Calculated properties

Formula, Symmetry, Case, Functional, Theoretical band gap [eV]
VSnSe₄, -, "two-dimensional (2D) nanosheet, uniaxial strain εyy = -2%, y in-plane and ⊥ shortest lattice vector", PBE, 0.00
Al3AsSb2, Imm2, on the lattice of Ga3AsSb2, HSEsol, 1.70